First-principles data

Al2O3 (R-3), In dopant on an Al site (site 1 of 3), 1 in 16 | PET-OMat-S (machine-learned potential) | ΔE_sub: 4.84 eV